Computed values

Crystal & Symmetry & System & Method & Ionization potential [eV] \\
\hline
Sc5GaN6 & C2/m & (100) surface, 20.3 Å film & vdW-DF2 & 3.66 \\